[revPBE] gallium(III) antimonide, (110) film, about 9 Å thick, with P for the outermost Sb: electron affinity = 4.32 eV
[PBEsol] Bi3Co4SbZr4 [P-43m, No. 215]: formation energy = -0.50 eV/atom
[PBE] InGaAsSb [Pmm2]: lattice constant a = 4.375 Å, lattice constant b = 4.397 Å, lattice constant c = 12.37 Å, density = 5.321 g/cm³, mean distance to the nearest neighbour = 2.655 Å, shortest distance between two atoms = 2.564 Å
[PET-OMat-S (machine-learned potential)] ScSi2V [Pmc2_1, No. 26] (remark: without LO-TO splitting): highest zone-center phonon = 449 cm-1
[PBE] aluminium arsenide, (110) film, about 12 Å thick, with Sb for the outermost As: mean distance to the nearest neighbour = 2.489 Å, height between the outermost atoms = 11.16 Å, distance from a replaced site to the nearest atom of the rest of the film = 2.602 Å
[PBE] CuP2Sc [P4/nmm, No. 129]: lattice constant a = 3.596 Å, lattice constant c = 9.360 Å, density = 4.678 g/cm³, mean distance to the nearest neighbour = 2.515 Å, shortest distance between two atoms = 2.400 Å
[r2SCAN+D3(BJ)] ZrTe5 [Cmcm], sheet, 1 layer: mean distance to the nearest neighbour = 2.886 Å, height between the outermost atoms = 5.415 Å, lattice constant a = 4.033 Å, lattice constant b = 13.72 Å
[HSE06@PBE] CsLiO4Te [I-4, No. 82], (100)-oriented surface, 15.1 Å film: electron affinity = 3.71 eV
[HSE06] GaSe, neutral Ga-on-Se antisite in a sheet, 36-atom cell: calculated widest gap near the Fermi level = 0.978 eV, net spin moment of the cell = 1 μB, largest spin moment on one atom = 0.179 μB
[rev-vdW-DF2] ZrN [I4/mmm], neutral H interstitial, under -0.75% of biaxial strain in the (001) plane, 32-atom cell: density of states within about 0.4 eV of the Fermi level = 0.310 states/eV per atom
[PBE] GeSn [Pmma, No. 51], (001)-oriented surface, 6.2 Å film, hydrogen-capped: calculated band gap = 0.70 eV
[r2SCAN] CN2Ti3 [P-3m1, No. 164], Zr replacing Ti (next to 6 N), 1 in 12: substitution energy = 0.34 eV
[PET-OMat-S (machine-learned potential)] SnPt3S2Se6 [P3m1], Sb substituting for Se (site 6 of 6), 1 in 24 (remark: doubtful: it includes the strain energy of another functional's geometry): substitution energy = 0.33 eV
[r2SCAN] merenskyite (palladium ditelluride), (11-20)-oriented surface, 8.1 Å film (remark: doubtful: it includes the strain energy of another functional's geometry): surface energy = 0.63 J/m2
[optB86b-vdW] tetragonal rutile tin(IV) oxide, (001)-oriented surface, 9.7 Å film (remark: doubtful: it includes the strain energy of another functional's geometry): surface energy = 2.13 J/m2
[r2SCAN+D3(BJ)-ATM] AlN3Sc2 [P2_1/m, No. 11] (remark: doubtful: it includes the strain energy of another functional's geometry): formation energy = -1.91 eV/atom
[r2SCAN] CuAl2-type NiZr2: density of states within about 0.2 eV of the Fermi level = 0.967 states/eV per atom
[SevenNet-l3i5+D3(BJ) (machine-learned potential)] GaInSe2 [P6_3mc, No. 186], Ge replacing Ga, under -1.5% of biaxial strain in the (0001) plane, 1 in 8: substitution energy = 0.72 eV
[HSE06@PBE] ZrO2 [P42/nmc], (100) surface, 9.0 Å film: calculated band gap = 4.89 eV [measured: bulk ZrO2 (tetragonal, P42/nmc): band gap 5.8 eV]
[MACE-MPA-0 (machine-learned potential)] Al3N2P [Imm2, No. 44]: volume = 13.2 Å³/atom
[LDA] iron monoselenide [P4/nmm, No. 129], sheet, 2 layers (remark: doubtful): density of states within about 0.2 eV of the Fermi level = 0.722 states/eV per atom
[PBEsol] HfNbSe4, sheet (remark: doubtful): density of states within about 0.4 eV of the Fermi level = 0.447 states/eV per atom
[r2SCAN] A15 trimolybdenum silicide, Ge replacing Si, 1 in 8: substitution energy = 0.67 eV
[PBE] TiSiC2 [P3m1], (11-20) surface, 6.5 Å film: calculated smallest direct gap = 0.851 eV